Simulation summary

ordered Hf0.5Ti0.5Si2 (space group Amm2) (uniaxial strain ε = +1.5% along [100]) was studied in DFT (PBEsol), where its average volume per atom equals 15 Å³/atom.